Simulation summary

C interstitial near the nitrided SiO2/4H-SiC interface on the polar (0001) and (000-1) faces, 1.2 Å into the amorphous SiO2 from interface 1, the Si face, (0001), of 4H-SiC against nitrided SiO2, bonded to 1 C + 1 H at charge +2, bonded to 1 C + 1 H + 2 Si at charge -2 by DFT-HSE06 (remark: one site in one model; the defect moves or rebonds away from this site; this method missed its lab check) → transition level above valence band of amorphous SiO2 (0/-2) 5.67 eV, transition level below conduction band of amorphous SiO2 (0/-2) 1.80 eV